Simulation summary

compound; space group; system; functional; remark; hole mass (harmonic mean over directions) [m_e]
SnSiGeO6; P1; (001) biaxial strain, ε = -4.5%; PBE; doubtful; 4.187